Calculated properties

| Crystal | Symmetry | System | Method | Volume [Å³ per atom] |
|---|---|---|---|---|
| Bi2Ca2O7 | P-1 | - | PET-OMat-S (machine-learned potential) | 16.8 |
| cubic AlP | - | -0.5% biaxial strain in the (110) plane | PBEsol | 20.3 |
| D022 NbAl3 | I4/mmm | -0.5% uniaxial strain along [100] | HSE06 | 15.7 |
| Ba2O | P4/nmm | - | LDA | 37.2 |
| Au2RhSc | P4/mmm | +1.5% uniaxial strain along [110] | HSE06 | 16.6 |
| AgCu3Ba2O4 | C2/m | at 4.5 GPa | r2SCAN | 16.0 |
| Zr3TiS8 | R-3m | - | r2SCAN+rVV10 | 22.6 |
| Ga2In2As3Sb | R3m | - | vdW-DF-C09 | 27.5 |